Simulation summary

Formula, System, Method, Remark, "Minimum segregation energy over all sites, relative to the most stable bulk Cu site (negative if bound) [eV]"
Mo solute at the fcc Cu Σ3 (112)[11̄0] STGB, 1.6 solute atoms per nm², r2SCAN, this method missed its lab check, -0.22